DFT results

Q: What does r2SCAN+rVV10 give for Ca3SnTe4 [Pm-3m]?
A: The crystal density is 4.87 g/cm^3, the signed distance to the hull of all other phases (positive above) is 6 meV per atom and the E_coh is 4.03 eV/atom.

Task: estimate the r²SCAN result for LiGdCu8Mg2Si4Te4Se12 [Pm].
Answer: crystal density 5.12 g/cm^3, signed distance to the hull of all other phases (positive above) 63 meV per atom and E_coh 3.66 eV/atom

Q: What does r²SCAN give for BeAl2SiN4 [Pc]?
A: The crystal density is 3.27 g/cm^3, the signed distance to the hull of all other phases (positive above) is 19 meV per atom and the E_coh is 5.85 eV/atom.

Task: estimate the r²SCAN result for Ca5Pd2 [C2/c].
Answer: crystal density 3.26 g/cm^3, signed distance to the hull of all other phases (positive above) -4 meV per atom, E_coh 3.14 eV/atom and DOS at the Fermi level 0.57 per eV per atom

Q: What does r2SCAN+U give for Mg3RuW4O16 [P-1]?
A: The crystal density is 7.37 g/cm^3 and the signed distance to the hull of all other phases (positive above) is 41 meV per atom.

Task: estimate the r²SCAN result for Pd5Pb2Ge [Pbam].
Answer: crystal density 11.97 g/cm^3, signed distance to the hull of all other phases (positive above) 102 meV per atom, E_coh 4.03 eV/atom and DOS at the Fermi level 0.45 per eV per atom

Experimentally, Ga2Se3 (phase not stated) has a cohesive energy of 3.37 eV per atom (heats of formation).
Q: What does r²SCAN give for Ga2Se3 [P61]?
A: The crystal density is 4.93 g/cm^3, the signed distance to the hull of all other phases (positive above) is -17 meV per atom and the E_coh is 3.35 eV/atom.

Q: What does r²SCAN give for Pd6B [C2/c]?
A: The crystal density is 10.99 g/cm^3, the signed distance to the hull of all other phases (positive above) is -5 meV per atom, the E_coh is 4.60 eV/atom and the DOS at the Fermi level is 0.55 per eV per atom.

Q: What does r²SCAN give for CoTeSe [Pbca]?
A: The crystal density is 7.48 g/cm^3, the E_coh is 3.39 eV/atom and the DOS at the Fermi level is 0.25 per eV per atom.

In experiments on Cu2CdSnS4 (I-42m), the density is 4.77 g/cm³ (tetragonal, calculated from X-ray cell).
Q: What does r2SCAN+rVV10 give for stannite Cu2CdSnS4?
A: The crystal density is 4.83 g/cm^3, the signed distance to the hull of all other phases (positive above) is 7 meV per atom and the E_coh is 3.70 eV/atom.

Q: What does r²SCAN give for LaAlN2 [Pnma]?
A: The crystal density is 5.56 g/cm^3, the signed distance to the hull of all other phases (positive above) is 126 meV per atom and the E_coh is 5.74 eV/atom.

Q: What does r²SCAN give for SrZn2 [Imma]?
A: The crystal density is 5.18 g/cm^3, the signed distance to the hull of all other phases (positive above) is -11 meV per atom, the E_coh is 1.83 eV/atom and the DOS at the Fermi level is 0.52 per eV per atom.

Q: What does r2SCAN+rVV10 give for ordered Cd0.5Zn0.5InGaSnAs2P2 [P1] (spin-unpolarized)?
A: The crystal density is 5.13 g/cm^3 and the E_coh is 3.28 eV/atom.

Task: estimate the r²SCAN result for V3S4 [P63/m].
Answer: crystal density 3.62 g/cm^3, signed distance to the hull of all other phases (positive above) 47 meV per atom and E_coh 4.95 eV/atom

Task: estimate the r²SCAN result for TlIn2GaO5 [P63/mmc].
Answer: crystal density 8.13 g/cm^3, signed distance to the hull of all other phases (positive above) 52 meV per atom and E_coh 4.33 eV/atom

Task: estimate the r²SCAN result for LiMgNi2Al3 [I4mm].
Answer: crystal density 3.84 g/cm^3, E_coh 3.73 eV/atom and DOS at the Fermi level 0.299 per eV per atom

Task: estimate the r2SCAN+rVV10 result for BiIn2Te4 [I4/m].
Answer: crystal density 6.30 g/cm^3, signed distance to the hull of all other phases (positive above) 78 meV per atom and E_coh 2.85 eV/atom

Q: What does r²SCAN give for Y8HfN11 [P4mm]?
A: The crystal density is 5.81 g/cm^3, the E_coh is 6.31 eV/atom and the DOS at the Fermi level is 0.187 per eV per atom.

Measurements on YOF (rhombohedral, R-3m) find a density of 5.23 g/cm³ (powder, X-ray density, X-ray diffraction).
Task: estimate the r²SCAN result for YOF [Pnma].
Answer: crystal density 5.57 g/cm^3, signed distance to the hull of all other phases (positive above) 48 meV per atom and E_coh 6.77 eV/atom

Q: What does r²SCAN give for TaSiS [P4/nmm]?
A: The crystal density is 7.65 g/cm^3, the signed distance to the hull of all other phases (positive above) is 152 meV per atom, the E_coh is 5.89 eV/atom and the DOS at the Fermi level is 0.37 per eV per atom.

Q: What does r²SCAN give for Ca3MnN3 [R-3]?
A: The crystal density is 3.29 g/cm^3, the signed distance to the hull of all other phases (positive above) is 30 meV per atom, the E_coh is 4.42 eV/atom and the DOS at the Fermi level is 0.03 per eV per atom.

Q: What does r2SCANh give for PbCu16Ga16Se16S15 [P2]?
A: The crystal density is 5.19 g/cm^3 and the signed distance to the hull of all other phases (positive above) is 41 meV per atom.

Q: What does B3LYP give for PrCu16Zn7AlGe7S32 [P1]?
A: The crystal density is 4.08 g/cm^3 and the signed distance to the hull of all other phases (positive above) is 32 meV per atom.

Q: What does r²SCAN give for Nd4Ti26N39 [C2/m]?
A: The crystal density is 4.68 g/cm^3, the signed distance to the hull of all other phases (positive above) is 63 meV per atom and the DOS at the Fermi level is 0.15 per eV per atom.

Q: What does r2SCAN+rVV10 give for Cs2Hg [P-3m1]?
A: The crystal density is 3.70 g/cm^3, the E_coh is 0.86 eV/atom and the DOS at the Fermi level is 0.538 per eV per atom.

Q: What does r²SCAN give for BaSc35As25S10 [Pmmm]?
A: The crystal density is 4.50 g/cm^3, the signed distance to the hull of all other phases (positive above) is 32 meV per atom, the E_coh is 5.17 eV/atom and the DOS at the Fermi level is 0.26 per eV per atom.

Task: estimate the r²SCAN result for KBa2Pt8 [P3m1].
Answer: crystal density 14.05 g/cm^3, signed distance to the hull of all other phases (positive above) 89 meV per atom, E_coh 5.12 eV/atom and DOS at the Fermi level 0.50 per eV per atom

Task: estimate the r²SCAN result for Hf3TiO8 [I-42m].
Answer: crystal density 9.04 g/cm^3, signed distance to the hull of all other phases (positive above) 35 meV per atom and E_coh 7.52 eV/atom

Task: estimate the r²SCAN result for CdBe2Se3 [Fdd2].
Answer: crystal density 4.96 g/cm^3, signed distance to the hull of all other phases (positive above) 51 meV per atom and E_coh 3.54 eV/atom

Task: estimate the r²SCAN result for Mg7Ni3O10 [Fdd2].
Answer: crystal density 4.48 g/cm^3, signed distance to the hull of all other phases (positive above) 81 meV per atom and E_coh 5.08 eV/atom

Q: What does r²SCAN give for MoTeSe [Pnnm]?
A: The crystal density is 6.85 g/cm^3, the signed distance to the hull of all other phases (positive above) is 10 meV per atom and the E_coh is 3.99 eV/atom.

Task: estimate the r²SCAN result for RbCa23Zr3TaO32 [Amm2].
Answer: crystal density 3.72 g/cm^3, signed distance to the hull of all other phases (positive above) 35 meV per atom and E_coh 6.00 eV/atom